Calculated properties

isolated slab with 6 metal-atom layers built from bulk P21/c HfO2 in the (001) orientation, Sc-doped on Hf sites in a 2×1 cell, 2 Sc and 1 O vacancy per 53 Å² cell, bare, dopants in the outermost cation layer by LDA on r2SCAN+rVV10 geometries (remark: the same calculation in r2SCAN+rVV10 missed its lab check) -> segregation energy relative to the film centre, negative if favourable -1.036 eV per Sc
scission of surface-bound Hf(HCl)(NH2)Cl2 into surface-bound Hf(NH2)Cl2 and HCl on the Hf/N termination of HfN(100) by r2SCAN+rVV10//rev-vdW-DF2 (remark: the same calculation in rev-vdW-DF2 missed its lab check; freeing the products takes more than this barrier; a reactant or product has no intact minimum; further bonds break past the saddle) -> E_TS − E_IS, with the adsorbed reactant as initial state 0.33 eV
bare RuAl(110), C atom (in C5H16NSi2; bonded to 3 H and Si; one of 5 alike) of reacted SiMe3(NHSiMe3) (split into C5H16NSi2 (on Ru) and CH3 (on Ru)), coverage 1.00 per nm² by RPBE ΔSCF on r2SCAN+rVV10 geometries (remark: not checked against measurements; other products may be lower) -> core-level C 1s binding-energy shift (relative to C bonded to 3 H and Si in gaseous SiMe3(NHSiMe3), after adding the adsorbate-free surface's work function) -0.82 eV
rutile germanium(IV) oxide, ruthenium dopant on a germanium site (Ru(Ge)), spin-polarized, total moment 3 μB at charge state +1 and 2 μB at charge state 0 by r²SCAN (remark: such energies were too low in their lab check) -> vertical emission energy for radiative electron capture at charge state +1 1.52 eV, vertical photoionization energy for hole emission from charge state +1 0.98 eV
zinc-blende SiGe, niobium dopant on a silicon site (Nb(Si)), an ordered alloy, charge 0, spin 1/2, about D2d symmetry, nucleus: Ge with 3 Si at 2.39 to 2.40 Å and 1 Nb at 2.54 Å, 2.54 Å from the atom with the most spin, mean of 4 alike by r2SCAN on HSE06 geometries -> N↑ − N↓ in the atom's Voronoi cell 0.007 electrons
adsorbed atomic Cl on Si-terminated TaSi2(10-12) precovered with N(CH3)2 at 3.9 × 10¹⁴ cm⁻², lateral cell area: 1.53 nm² by RPBE//rev-vdW-DF2 (remark: the same calculation in rev-vdW-DF2 missed its lab check on clean surfaces) -> ΔE_ads (negative for stable adsorption) -2.68 eV, ΔΔE_ads vs. clean surface (positive = weaker binding) 0.42 eV
underdense amorphous InGaZnO4 of density 4.75 g/cm³, O atom (bonded to 1 In and 3 Zn; to 1 In and 2 Zn without the defect; 3.37 Å from the defect) at two interstitial H from a split H2 (charge 0; as one H on metal and a hydroxyl; the metals nearest to either H are Zn at 1.9 Å, In at 1.9 Å, Ga at 2.4 Å, In at 2.5 Å and Zn at 3.2 Å) by LAK on r2SCAN geometries (remark: such values missed their lab check; a learned potential made the glass) -> ¹⁷O quadrupole coupling constant (C_Q) -0.89 MHz
HfZrO4 (space group Pc), Al on Zr's site next to F on O's site, polar orthorhombic phase, Hf and Zr in alternate (001) planes, charge +1, spin 1/2, on the O site with 2 Hf and 1 Zr at a mean 2.11 Å, about C1 symmetry by DD-PBE0 on HSE06 geometries (remark: a lower, rearranged state exists) -> spin population summed over all Al atoms -0.01 electrons, spin population summed over all F atoms 0.00 electrons, spin population summed over all Hf atoms -0.01 electrons, spin population summed over all O atoms 1.02 electrons, spin population summed over all Zr atoms 0.00 electrons
hexagonal MoC (molybdenum monocarbide) (space group P-6m2), (0001) cleavage, isostructural with WC, split between atomic planes initially 1.41 Å apart, exposing Mo on one face and C on the opposite face by PBEsol on rescaled r2SCAN geometries (remark: not checked against measurements) -> ideal work of separation to form two surfaces relaxed with (1×1) periodicity 9.83 J/m^2, unrelaxed work of separation (both surfaces combined) 11.86 J/m^2, maximum traction under rigid separation (estimated at the r2SCAN peak-traction opening) 89.8 GPa
chlorine substituting for oxygen in amorphous indium gallium zinc oxide (In:Ga:Zn = 1:3:6), O site originally coordinated by Ga (1.84 Å) and three Zn (1.99, 2.01 and 2.07 Å) by r²SCAN (remark: a learned potential made the glass; not checked against measurements; one site in one model) -> Fermi level, counted upwards from the conduction band minimum, at which the ion takes two electrons and parts into a neutral O vacancy and a distant ion (charge +1) 0.49 eV
nitrogen vacancy near the Al2O3/Al0.25Ga0.75N(0001) interface, Al0.25Ga0.75N (000-1) N-face against Al2O3, interface 2, 0.9 Å into Al0.25Ga0.75N, site bonded to 1 Al + 3 Ga by HSE06 (remark: one site in one model; the defect moves or rebonds away from this site) -> total spin magnetisation in charge state +3 0.00 μ_B, shortest distance between Ga atoms on opposite sides of the vacancy, charge state +3 3.19 Å
a-InZnO (In:Zn = 1:3), O atom (of a hydroxyl; neighbours Zn at 2.03 Å (which has 4 O), Zn at 2.11 Å (3 O), Zn at 2.16 Å (4 O); H at 0.969 Å; 0.97 Å from the defect) at interstitial H (charge -1; as a hydroxyl; nearest metals Zn at 2.4 Å, Zn at 2.4 Å, Zn at 2.7 Å, Zn at 2.8 Å and Zn at 2.9 Å) by r²SCAN (remark: such values missed their lab check; a learned potential made the glass; it may ionize in a larger cell; metals trap two of the electrons, and in HSE06 such forms are almost never as stable as charge +1; includes a lasting rearrangement of the glass) -> ¹⁷O quadrupole coupling constant (C_Q) -6.89 MHz, EFG tensor asymmetry 0.55
bilayer of α-In2Se3-type In2S3 (fourfold side down) on α-In2Se3-type In2S3 (fourfold side up) in AcBbA AbBcA stacking, in-plane lattice strained +2% along both axes, site letters run upward, cations lowercase and anions uppercase by optB86b-vdW (remark: not checked against measurements; a layer's own planes slip at some shifts, so it may keep its form only by symmetry) -> E_rel w.r.t. AcBbA BcCaB stacking 104.15 meV per unit cell, vertical separation between the closest atomic planes of neighboring layers 3.726 Å
H interstitial at SiO2/polar GaN interfaces, 4.8 Å into the GaN from interface 2, the N face, (000-1), of GaN against SiO2, bonded to 1 N at charge +1, bonded to 3 Ga at charge -1, Fermi level at the VBM of GaN, against H2 molecules by HSE06 (remark: one site in one model; not checked against measurements) -> formation energy of the +1 charge state -0.69 eV, formation energy of the 0 charge state 3.00 eV, formation energy of the -1 charge state 4.98 eV
an N vacancy with added 2 H near the interface of Si3N4 on the polar faces of GaN, 1.5 Å into the amorphous Si3N4 from interface 1, the Ga face, (0001), of GaN against Si3N4 by HISS (remark: one site in one model; shallow levels aren't counted; the passivant doesn't stay bonded at the defect; the defect moves or rebonds away from this site) -> energetically favoured charge state with E_F at the top of the GaN valence band 3 e, favored charge state under n-type-limit conditions, E_F = E_C of GaN -1 e
rutile tin(IV) oxide, niobium–vacancy complex (Nb(Sn)–V(Sn)), lowest-energy structure taken separately for each charge by HSE06 (remark: not checked against measurements) -> trace of the relaxation volume tensor for q = -3, E_F at the VBM 8.1 Å3, V_rel (q = -3, E_F = CBM) -18.3 Å3, linear strain dependence of the formation energy under in-plane biaxial tension on (001), defect charge -3, Fermi level pinned at the valence band edge -192 meV/%, dE_f/dε (uniaxial stress ∥ [100], tensile ε > 0, q = -3, E_F = E_VBM) -40 meV/%
GaP (gallium monophosphide), rhenium dopant on a gallium site (Re(Ga)), spin-polarized, total moment 1 μB at charge state +1 and 0 μB at charge state 0 by HSE06 (remark: such barriers missed their lab check, and real ones can be far lower) -> Marcus barrier for hole capture in charge state 0 0.23 eV
bare Pt(111), one impact of a neutral 4 eV Xe atom, incident at 45° from the normal, on a line that passes 0.89 Å from Pt at the top and 1.11 Å from Pt at the top, slab at 0 K, at the moment of the greatest force on the projectile by RPBE on r2SCAN geometries (remark: not checked against measurements; one trajectory, not a mean) -> potential energy V (zero for the slab at rest with the projectile far away) 2.70 eV
α-cristobalite SiO2(101) terminated by 4.9 non-geminal single silanol groups per nm², reaction O-TaCl4* + AlHMe2 → O-TaHCl3* + AlMe2Cl (ligand swap with a co-reactant; following O-H* + TaCl5 → O-TaCl4* + HCl; the grafted Ta is bonded to one O and one OH of the surface), lateral cell area of 1.63 nm² by HSE06-D3(BJ)//r2SCAN+rVV10 (remark: not checked against measurements; that state lies past the path's highest saddle) -> adsorption energy of the reactant before it reacts (negative values mean binding) -1.61 eV
CdTe (cadmium(II) telluride), boron in an interstitial position (B(i)) by r2SCAN+rVV10 with HSE06 band edges (remark: a lower state may be missing) -> no-phonon line energy for electron trapping by the defect in charge state +3 0.94 eV, lattice relaxation energy for electron capture by the +3 charge state 0.45 eV, emission FWHM at 300 K for electron capture in charge state +3 0.36 eV
clean Co(0001), C atom (in C6H14N; bonded to H, N and 2 C; one of 2 alike) of the adsorbed product of the step SiH3(NiPr2) → SiH3* + NiPr2*, coverage = 1.19/nm2 by PBEsol ΔSCF on r2SCAN+rVV10 geometries (remark: not checked against measurements; the product may have lower forms) -> core-level C 1s binding-energy shift (relative to C bonded to H, N and 2 C in gaseous SiH3(NiPr2), after adding the adsorbate-free surface's work function) -1.09 eV
clean Rh(111), surface Rh atom (bonded to 9 Rh, and to O of the adsorbate; 0.1 Å above the adsorbate-free surface's top heavy atom) beside intact adsorbed tBuOH, coverage = 1.01/nm2 by RPBE ΔSCF on r2SCAN+rVV10 geometries (remark: its lab check passed, but had no case like this) -> Rh 3d5/2 core-level binding energy (CLBE, Fermi-level reference, aligned to one measured peak) 306.97 eV, Rh 3d5/2 core-level shift with respect to the substrate line -0.25 eV
a-GaZnO (Ga:Zn = 1:2), Ga atom (bonded to 4 O at 1.82 to 1.90 Å), melt-quench model no. 4, without defects by LAK on r2SCAN geometries (remark: such values missed their lab check; a learned potential made the glass) -> C_Q(⁷¹Ga) 21.3 MHz
ZrSSe (Se-Zr-S from the bottom) on HfSe2 bilayer in AbC CbA stacking, site order bottom to top, uppercase = anion, coherently strained layers by optB86b-vdW (remark: not checked against measurements) -> electrostatic potential jump from the vacuum below to the vacuum above 9.5 mV
cubic Ni (nickel) (space group Fm-3m), suspended 0.46 nm diameter [110]-oriented nanowire, periodic cell containing 4 atoms by r2SCAN on rescaled PBEsol geometries (remark: not checked against measurements) -> E − E_bulk per atom at 0 K 1.377 eV per atom, (E − E_bulk)/A at 0 K (A the nominal surface area) 2.45 J/m^2
OH-terminated amorphous Ta2O5 (4.7 OH/nm²), reaction O-H* + O-Hf(NMe2)3* → (O)2Hf(NMe2)2* + HNMe2 (later ligand exchange; following O-H* + Hf(NMe2)4 → O-Hf(NMe2)3* + HNMe2; the grafted Hf is bonded to one O and one OH of the surface), lateral cell area of 1.27 nm² by RPBE//r2SCAN+rVV10 (remark: r2SCAN+rVV10 missed its lab check on barriers; one patch of a glass that a learned potential made; the starting surface has a lower form) -> E_a, largest rise from a local minimum to a saddle point 1.08 eV, E_a,rev (from adsorbed products) 1.32 eV
θ-aluminum(III) oxide (space group C2/m), aluminum vacancy (V(Al)), Al site with O coordination number 4 and average bond distance 1.77 Å, supercell moment 2 μB for charge -1, 1 μB for charge -2, metastable atomic arrangement for charge -1 by HSE06 (remark: such energies were too low in their lab check) -> vertical emission energy for radiative electron capture at charge state -1 3.49 eV, Franck-Condon photoionization energy for electron release from charge -2 6.15 eV, vertical luminescence energy for valence-band hole capture, initial defect charge -2 0.43 eV, vertical photoionization energy for hole emission from charge state -1 3.09 eV
MgZn3Se4 (space group P-43m), interstitial N, an ordered alloy, with the pure elements as reservoirs by r2SCAN with HSE06 band edges (remark: a lower state may be missing; not checked against measurements) -> midgap formation energy 3.33 eV, defect charge state q (E_F at midgap) 0.00 e
a single Mn adatom on bare CoSi2(111), ending in a Si-Co-Si trilayer by RPBE (remark: the same calculation in r2SCAN+rVV10 missed its lab check on metal adatoms) -> E_ads (vs. isolated atom, negative = bound) -3.929 eV
reaction Ir(cod)* + O* → Ir* + cyclo[CH(O)CH2CH2CHCHCH2CH2CH]* on Ir(100), cod: 1,5-cyclooctadiene by RPBE//rev-vdW-DF2 (remark: this method puts whole depositions too far uphill) -> reaction energy relative to isolated adsorbed species, without coadsorbate interactions 1.87 eV
GaN (gallium mononitride), iron in an interstitial position (Fe(i)), defect charge +1, spin moment 3 μ_B, concentration 1·10²⁰ cm⁻³, neglecting scattering by free electrons and holes by PBEsol (partly with r2SCAN force constants) + T-matrix and Boltzmann transport (remark: the same calculation in r2SCAN missed its lab check on dopants that give free carriers; the defect's scattering is probably a little low; leaves out scattering by the defect's spin or reorientation) -> average rate of phonon scattering by defects at 1 THz from bond-stiffness changes alone 0.23 ns⁻¹, average rate of phonon scattering by defects at 1.5 THz from bond-stiffness changes alone 1.4 ns⁻¹, average rate of phonon scattering by defects at 2 THz from bond-stiffness changes alone 5.8 ns⁻¹, average rate of phonon scattering by defects at 3 THz from bond-stiffness changes alone 87 ns⁻¹, average rate of phonon scattering by defects at 4 THz from bond-stiffness changes alone 110 ns⁻¹, average rate of phonon scattering by defects at 6 THz from bond-stiffness changes alone 98 ns⁻¹
wurtzite ZnO with Cd on 8.33% of the cation sites, (0001) film at -3% biaxial strain, one quasi-random Zn44Cd4O48 cell, uniform polarization reversal through the layered hexagonal structure by LDA (remark: not checked against measurements) -> switching barrier E_b 377.5 meV per formula unit, relative energy of the reversed state (initial state = 0, dopants not redistributed) 0.0 meV per formula unit, switched charge density along c divided by two (P_s) 100.3 μC/cm²